First-principles data

When the gas-phase dissociative electron attachment e⁻ + GaMe2(SiMe3) → GaMe(SiMe3)⁻ + CH3 is calculated with B2GP-PLYP-D3(BJ)//ωB97X-D3(BJ) (remark: not checked against measurements), the thermochemical threshold at 0 K is 2.02 eV. We ran B2GP-PLYP-D3(BJ)//ωB97X-D3(BJ) on the gas-phase dissociative ionization e⁻ + SeH(SiMe3) → SeH⁺ + SiMe3 + 2 e⁻ (remark: not checked against measurements) and found that its thermochemical threshold at 0 K is 13.23 eV.